{"compound": "substrate-free ZrO2 film 6 cation layers thick, cut parallel to the (101) plane of the tetragonal P42/nmc crystal", "system": "hkl for a 3.6 × 3.6 × 5.2 Å cell, adsorbate-free, 2 Zr → Al substitution + 1 O vacancy per 45 Å² cell, Al in cation layer 1 from the surface", "method": "r²SCAN on r²SCAN+rVV10 geometries", "remark": "the same calculation in r2SCAN+rVV10 missed its lab check; the doped film is only metastable with the dopants in the middle", "E(Al in the given layer) − E(Al at the film center) [eV per Al]": -0.663}
{"compound": "unsupported 6-cation-layer (100) slab cleaved from ferroelectric o-HfO2 (Pca21)", "system": "Al-doped in the outermost cation plane, 2 Hf replaced and 1 O removed per 1×2 cell of 51 Å², no adsorbates, polar axis c", "method": "PBEsol on r²SCAN+rVV10 geometries", "remark": "the same calculation in r2SCAN+rVV10 missed its lab check; the doped film is only metastable; the doped film is only metastable with the dopants in the middle", "E(Al in the given layer) − E(Al at the film center) [eV per Al]": -1.147}